DFT results

According to RPBE, Hf diffusion along the Σ5 (310)[001] symmetric tilt grain boundary in fcc Rh (remark: the same calculation in r2SCAN missed its lab check; may depend on the cell's width) has a migration energy of the Hf interstitial or interstitialcy along [1-30] of 1.53 eV.